{"compound": "RuCuAl4", "space_group": "P4/mmm, #123", "method": "PBE", "near-Fermi-level density of states (DOS, window half-width ≈ 0.4 eV) [states/eV per atom]": 0.378}
{"compound": "CoNiAl2", "space_group": "P4/mmm, #123", "method": "PBEsol", "near-Fermi-level density of states (DOS, window half-width ≈ 0.4 eV) [states/eV per atom]": 0.548}
{"compound": "TiTaSi4", "space_group": "P2_1/m, #11", "system": "neutral Ti-site vacancy, 24-atom simulation cell", "method": "PBEsol", "near-Fermi-level density of states (DOS, window half-width ≈ 0.4 eV) [states/eV per atom]": 0.302}
{"compound": "TaWS3Se", "space_group": "P3m1, #156", "system": "neutral W-site vacancy, 24-atom simulation cell", "method": "PBE+D3(BJ)", "near-Fermi-level density of states (DOS, window half-width ≈ 0.4 eV) [states/eV per atom]": 0.606}
{"compound": "Co3NiSi8", "space_group": "Cmmm, #65", "system": "neutral native Co interstitial, 24-atom simulation cell", "method": "PBE", "near-Fermi-level density of states (DOS, window half-width ≈ 0.4 eV) [states/eV per atom]": 0.279}
{"compound": "NbSi2C3", "space_group": "P3m1, #156", "method": "PW91", "near-Fermi-level density of states (DOS, window half-width ≈ 0.4 eV) [states/eV per atom]": 0.369}
{"compound": "Pt2SSe3", "space_group": "P3m1", "method": "LDA", "near-Fermi-level density of states (DOS, window half-width ≈ 0.4 eV) [states/eV per atom]": 0.241}
{"compound": "TiSe (titanium monoselenide)", "space_group": "Pnma, #62", "system": "(010)-oriented surface, 3.4 Å thick", "method": "PBEsol", "near-Fermi-level density of states (DOS, window half-width ≈ 0.4 eV) [states/eV per atom]": 1.195}
{"compound": "TiPtSeS2Te", "system": "nanosheet", "method": "r²SCAN", "remark": "doubtful", "near-Fermi-level density of states (DOS, window half-width ≈ 0.4 eV) [states/eV per atom]": 0.213}
{"compound": "TiZr5N6", "space_group": "P-6m2", "method": "r²SCAN", "near-Fermi-level density of states (DOS, window half-width ≈ 0.4 eV) [states/eV per atom]": 0.286}
{"compound": "VNiSi", "space_group": "F-43m, #216", "method": "WC", "remark": "doubtful", "near-Fermi-level density of states (DOS, window half-width ≈ 0.4 eV) [states/eV per atom]": 0.965, "spin polarization P close to the Fermi level [%]": 76.12}
{"compound": "SnGe2", "space_group": "P3m1, #156", "system": "neutral interstitial F, 24-atom simulation cell", "method": "TPSS", "near-Fermi-level density of states (DOS, window half-width ≈ 0.4 eV) [states/eV per atom]": 0.141}
{"compound": "Ag6InSn", "space_group": "Pmm2, #25", "system": "neutral Sn-site vacancy, 32-atom simulation cell", "method": "PBE", "near-Fermi-level density of states (DOS, window half-width ≈ 0.4 eV) [states/eV per atom]": 0.283}
{"compound": "LaPrZn6Si4", "space_group": "P6/mmm, #191", "method": "PBEsol", "near-Fermi-level density of states (DOS, window half-width ≈ 0.4 eV) [states/eV per atom]": 0.909, "spin polarization P close to the Fermi level [%]": 47.96, "highest spin magnetic moment among all atomic sites [μ_B]": 2.077}
{"compound": "Ga2Al2N3P", "space_group": "P3m1, #156", "method": "r²SCAN", "near-Fermi-level density of states (DOS, window half-width ≈ 0.4 eV) [states/eV per atom]": 0.050}
{"compound": "C15 TaV2", "space_group": "Fd-3m, #227", "system": "neutral vanadium-site vacancy, 24-atom simulation cell", "method": "LDA", "near-Fermi-level density of states (DOS, window half-width ≈ 0.4 eV) [states/eV per atom]": 1.062}
{"compound": "zincblende iron mononitride", "space_group": "F-43m, #216", "method": "PBE", "near-Fermi-level density of states (DOS, window half-width ≈ 0.4 eV) [states/eV per atom]": 0.642}
{"compound": "Fe9Co7", "space_group": "Pm-3m, #221", "system": "Pt replacing Fe (next to 8 Fe), 1/18 substitution", "method": "PBEsol", "near-Fermi-level density of states (DOS, window half-width ≈ 0.4 eV) [states/eV per atom]": 0.760, "spin polarization P close to the Fermi level [%]": -54.00, "total spin magnetic moment of the cell [μ_B]": 70.67, "highest spin magnetic moment among all atomic sites [μ_B]": 2.710}
{"compound": "HfTa3C4", "space_group": "Pm-3m", "system": "N substituting for C (next to 2 Hf and 4 Ta), 1 in 16", "method": "r²SCAN", "near-Fermi-level density of states (DOS, window half-width ≈ 0.4 eV) [states/eV per atom]": 0.300}
{"compound": "CoNiAs2", "space_group": "Pnnm", "system": "(001) surface, 9.1 Å film", "method": "PBEsol", "near-Fermi-level density of states (DOS, window half-width ≈ 0.4 eV) [states/eV per atom]": 0.688}
{"compound": "ZrTa2C3", "space_group": "P2/m, #10", "system": "neutral Ta-site vacancy (site 3 of 3), 24-atom simulation cell", "method": "r²SCAN", "near-Fermi-level density of states (DOS, window half-width ≈ 0.4 eV) [states/eV per atom]": 0.210}
{"compound": "NbWS4", "space_group": "P-6m2, #187", "system": "P replacing S (next to 3 W), 1/16 substitution", "method": "PBE", "remark": "doubtful", "near-Fermi-level density of states (DOS, window half-width ≈ 0.4 eV) [states/eV per atom]": 0.463}
{"compound": "PdNi3", "space_group": "P4/mmm, #123", "system": "Ag replacing Pd, 25% Ag substitution", "method": "PBE", "near-Fermi-level density of states (DOS, window half-width ≈ 0.4 eV) [states/eV per atom]": 1.508, "total spin magnetic moment of the cell [μ_B]": 8.473, "highest spin magnetic moment among all atomic sites [μ_B]": 0.734}
{"compound": "Ti2TaVSi4", "space_group": "Pmm2, #25", "method": "r²SCAN", "near-Fermi-level density of states (DOS, window half-width ≈ 0.4 eV) [states/eV per atom]": 0.503}